Simulation summary

- clean AlN(0001) slab with Al adatoms in 2×2 periodicity, neutral In atom on Al's site, 1.00 nm² cell: r2SCAN+rVV10 Hirshfeld charge of the In atom (in an adatom's place) -0.03 e, Hirshfeld charge of the In atom (in the top atomic layer (a site that bears an adatom)) 0.28 e, Hirshfeld charge of the In atom (in the top atomic layer (a threefold site)) 0.38 e, Hirshfeld charge of the In atom (in the third atomic layer) 0.55 e, Hirshfeld charge of the In atom (in the fifth atomic layer) 0.56 e